Simulation summary

- BaMnAu2 (space group P4/mmm): PBEsol magnetic moment 1.05 μB per atom
- 1T-SnSe<sub>2</sub> (space group P-3m1), +1.5% uniaxial strain along [1-100], other dimensions held: LDA (remark: without LO-TO splitting) highest optical phonon frequency at Γ 241 1/cm
- RbBC<sub>7</sub> (space group Amm2): PET-OMAD-S (machine-learned potential) Hill shear modulus 65.20 GPa, VRH-averaged elastic modulus E 159.9 GPa, Poisson's ratio (Voigt–Reuss–Hill average) 0.227, isotropic aggregate V<sub>P</sub> 8.725 km s⁻¹, aggregate shear-wave velocity V<sub>S</sub> 5.188 km s⁻¹, Debye temperature Θ<sub>D</sub> from the average sound velocity 714.1 K
- CoCu<sub>5</sub>Sn<sub>6</sub> (space group R-3): RPBE DOS within ~0.4 eV of E<sub>F</sub> 0.458 states/eV per atom
- Ru<sub>2</sub>PtNi (space group Cmmm): PBE volume per atom 13.7 Å³ per atom
- In<sub>2</sub>O (space group Pn-3m): PBEsol volume per atom 22.0 Å³ per atom
- CdHgSSe (space group R3m), +2.4% uniaxial strain along [0001]: HSEsol theoretical bandgap 0.62 eV
- WP2 (space group C2/m), +0.8% uniaxial strain along [010]: PBEsol DOS within ~0.2 eV of E<sub>F</sub> 0.278 states/eV per atom, E(ε) − E(0) 0.823 meV per atom, tension-positive uniaxial stress 2.330 GPa
- BaMgTi<sub>2</sub>O<sub>6</sub> (space group Pmm2): PBEsol (remark: doubtful) electron effective mass 0.99 m_e
- Y<sub>4</sub>PTe<sub>3</sub> (space group Pm-3m): PBE bulk elastic modulus 68 GPa
- RuCoPtAg (space group Pmmm): PBEsol magnetic moment 0.85 μB per atom
- Co3FeSi4 (space group R3): MACE-MPA-0 (machine-learned potential) elastic stiffness constant C<sub>44</sub> 136.9 GPa, Poisson's ratio (Voigt–Reuss–Hill average) 0.261, isotropic aggregate V<sub>P</sub> 7.908 km s⁻¹, aggregate shear-wave velocity V<sub>S</sub> 4.499 km s⁻¹, Debye temperature Θ<sub>D</sub> from the average sound velocity 676.1 K